With r2SCAN with HSE06 band edges, we obtain for a Li-on-Ca antisite in orthorhombic Li4Ca(BO3)2 in No. 58 (Δμ at the growth limit of lowest defect ΔHf) (remark: further charges may be stable) a formation energy (EF = Eg/2) of -0.02 eV.

Calculations on the (101) surface of LaCuMnSe3 in P21/m (ending in Se over Mn, from the bulk band edges) with r2SCAN yield an ionization energy of 5.45 eV.

Calculations on a self-trapped electron polaron in orthorhombic MgPt3O6 in No. 65 with r2SCAN (remark: no self-trapped carrier was found) yield a polaron stabilization energy of 0.00 eV.

Calculations on orthorhombic Y5Ge6(001) in No. 65 (a half layer of Y2Ge4 termination above Y3Ge2) with r2SCAN yield a surface energy σ of 1.52 J m⁻².

With r2SCAN with HSE06 band edges, we obtain for Li incorporated on the Ca sublattice in monoclinic Ba3Ca2Si2N6 in No. 15 (remark: further charges may be stable) a transition level ε(0/1-) measured from the VBM of 0.42 eV and a transition level ε(0/1-) measured down from the CBM of 2.22 eV.

With r2SCAN+rVV10, we obtain for orthorhombic CsAlCl4(100) in No. 62 (Cl termination above Cs) a calculated electronic band gap of the surface of 5.96 eV.

With r2SCAN, we obtain for tetragonal Ba3Sc2O6(103) in No. 139 (Ba termination above 2 O, from the bulk band edges) an electron affinity χ of 0.85 eV.

With r2SCAN+rVV10 with HSE06 band edges, we obtain for Sb incorporated on the Se sublattice in trigonal AgScP2Se6 in No. 163 (remark: further charges may be stable) a zero-phonon line for electron capture in charge state 0 of 1.31 eV, a reorganisation energy λ for electron capture by a centre of charge 0 of 0.31 eV, a mean phonon energy ħω for electron capture at q = 0 of 23 meV, a classical electron capture barrier for charge state 0 of 0.82 eV, a photoluminescence peak energy for radiative recombination of a conduction-band electron with the defect in charge state 0 of 1.00 eV and a free-to-bound emission linewidth at 300 K (electron capture in charge state 0) of 0.31 eV.

With r2SCAN+U, we obtain for monoclinic RbMnF4·H2O(10-1) in No. 15 (H termination above HO, from the bulk band edges) an electron affinity χ of 4.11 eV.

Calculations on Ba vacancy in BaSb2Se4 in P21/c (site 4e at 0.16 0.19 0.11, in the growth that favours it most) with r2SCAN+rVV10 with HSE06 band edges yield a formation energy (EF = Eg/2) of 0.17 eV.

Calculations on Be on Ga's site next to Zn on Ga's site in CuAu-I ordered InGaAs2 in P-4m2 (an ordered alloy) with r2SCAN (remark: at or just beyond a band edge in HSE06) yield a transition level ε(0/2-) measured from the VBM of -0.32 eV.

With HSE06, we obtain for the (20-1) surface of Li4Ca2MgSi2N6 in C2/m (ending in Li2Si over 2 N, from the bulk band edges) an ionization energy of 3.78 eV.